DFT results

Crystal	Space group	Functional	Result
CsNaSnBr₆	P312	r2SCAN+SOC	energy separation of the spin-split valence bands 4 meV; magnitude of the conduction-band spin splitting 0.00 meV
TiSiTe₆	C2/m	r2SCAN+SOC	energy separation of the spin-split valence bands 0.00 meV; valence-band spin-splitting coefficient α 0.00 eV Å; magnitude of the conduction-band spin splitting 0.00 meV; CB spin-splitting coefficient α 0.00 eV Å
Na3IBr2	Immm	r2SCAN+SOC	energy separation of the spin-split valence bands 0.00 meV; valence-band spin-splitting coefficient α 0.00 eV Å; magnitude of the conduction-band spin splitting 0.00 meV; CB spin-splitting coefficient α 0.00 eV Å
C₁₈H₃₆La₂O₁₈S₆	P-1	r2SCAN+SOC	energy separation of the spin-split valence bands 0.00 meV; valence-band spin-splitting coefficient α 0.00 eV Å; magnitude of the conduction-band spin splitting 0.00 meV; CB spin-splitting coefficient α 0.00 eV Å
C₁₂H₁₆CaK₂N₁₂O₁₆	C2/m	r2SCAN+SOC	energy separation of the spin-split valence bands 0.00 meV; valence-band spin-splitting coefficient α 0.00 eV Å; magnitude of the conduction-band spin splitting 0.00 meV; CB spin-splitting coefficient α 0.00 eV Å
Ba₄WN₄Cl₂	P2₁/m	r2SCAN+SOC	energy separation of the spin-split valence bands 0.00 meV; valence-band spin-splitting coefficient α 0.00 eV Å; magnitude of the conduction-band spin splitting 0.00 meV; CB spin-splitting coefficient α 0.00 eV Å
Na₇H₅O	Cmcm	r2SCAN+SOC	energy separation of the spin-split valence bands 0.00 meV; valence-band spin-splitting coefficient α 0.00 eV Å; magnitude of the conduction-band spin splitting 0.00 meV; CB spin-splitting coefficient α 0.00 eV Å
C₁₄H₁₈Br₄GeN₂	C2/m	r2SCAN+SOC	energy separation of the spin-split valence bands 0.00 meV; valence-band spin-splitting coefficient α 0.00 eV Å; magnitude of the conduction-band spin splitting 0.00 meV; CB spin-splitting coefficient α 0.00 eV Å
Al₂AsSe₄	P4/nnc	r2SCAN+SOC	energy separation of the spin-split valence bands 0.00 meV; valence-band spin-splitting coefficient α 0.00 eV Å; magnitude of the conduction-band spin splitting 0.00 meV; CB spin-splitting coefficient α 0.00 eV Å
Rb₄PdP₂Se₈	P-1	r2SCAN+SOC	energy separation of the spin-split valence bands 0.00 meV; valence-band spin-splitting coefficient α 0.00 eV Å; magnitude of the conduction-band spin splitting 0.00 meV; CB spin-splitting coefficient α 0.00 eV Å
C₆H₈KN₅O₂	C2/c	r2SCAN+SOC	energy separation of the spin-split valence bands 0.00 meV; valence-band spin-splitting coefficient α 0.00 eV Å; magnitude of the conduction-band spin splitting 0.00 meV; CB spin-splitting coefficient α 0.00 eV Å
Tl₃Pb₂NbS₆	C2/m	r2SCAN+SOC	energy separation of the spin-split valence bands 0.00 meV; valence-band spin-splitting coefficient α 0.00 eV Å; magnitude of the conduction-band spin splitting 0.00 meV; CB spin-splitting coefficient α 0.00 eV Å
Rb₃NaCe₃S₈	R-3m	r2SCAN+SOC	energy separation of the spin-split valence bands 0.00 meV; valence-band spin-splitting coefficient α 0.00 eV Å; magnitude of the conduction-band spin splitting 0.00 meV; CB spin-splitting coefficient α 0.00 eV Å
SrLaAgS3	P21/m	r2SCAN+SOC	energy separation of the spin-split valence bands 0.00 meV; valence-band spin-splitting coefficient α 0.00 eV Å; magnitude of the conduction-band spin splitting 0.00 meV; CB spin-splitting coefficient α 0.00 eV Å
LiTl(CO₃)₂	R-3	r2SCAN+SOC	energy separation of the spin-split valence bands 0.00 meV; valence-band spin-splitting coefficient α 0.00 eV Å; magnitude of the conduction-band spin splitting 0.00 meV; CB spin-splitting coefficient α 0.00 eV Å
Sr₂Bi₂O₅	P2₁/m	r2SCAN+SOC	energy separation of the spin-split valence bands 0.00 meV; valence-band spin-splitting coefficient α 0.00 eV Å; magnitude of the conduction-band spin splitting 0.00 meV; CB spin-splitting coefficient α 0.00 eV Å
TlYGeS4	P21/m	r2SCAN+SOC	energy separation of the spin-split valence bands 0.00 meV; valence-band spin-splitting coefficient α 0.00 eV Å; magnitude of the conduction-band spin splitting 0.00 meV; CB spin-splitting coefficient α 0.00 eV Å
CdBeSe₂	Pmc2₁	r2SCAN+SOC	energy separation of the spin-split valence bands 0.00 meV; valence-band spin-splitting coefficient α 0.16 eV Å; magnitude of the conduction-band spin splitting 0.00 meV; CB spin-splitting coefficient α 0.05 eV Å
Rb₄La₃YS₈	R-3m	r2SCAN+SOC	energy separation of the spin-split valence bands 0.00 meV; valence-band spin-splitting coefficient α 0.00 eV Å; magnitude of the conduction-band spin splitting 0.00 meV; CB spin-splitting coefficient α 0.00 eV Å
K₂InSi₄O₁₀(OH)	P2₁/m	r2SCAN+SOC	energy separation of the spin-split valence bands 0.00 meV; valence-band spin-splitting coefficient α 0.00 eV Å; magnitude of the conduction-band spin splitting 0.00 meV; CB spin-splitting coefficient α 0.00 eV Å
raspite (PbWO₄)	-	r2SCAN+SOC	energy separation of the spin-split valence bands 0.00 meV; valence-band spin-splitting coefficient α 0.00 eV Å; magnitude of the conduction-band spin splitting 0.00 meV; CB spin-splitting coefficient α 0.00 eV Å
Hf2ON2	P1	r2SCAN+SOC	energy separation of the spin-split valence bands 17 meV; valence-band spin-splitting coefficient α 0.19 eV Å; magnitude of the conduction-band spin splitting 0.00 meV
ordered GeSe₀.₇₅S₀.₂₅	Pmn2₁	r2SCAN+SOC	energy separation of the spin-split valence bands 9 meV; magnitude of the conduction-band spin splitting 52 meV
SrLaAl₃O₇	Cmm2	r2SCAN+SOC	energy separation of the spin-split valence bands 0.00 meV; magnitude of the conduction-band spin splitting 0.00 meV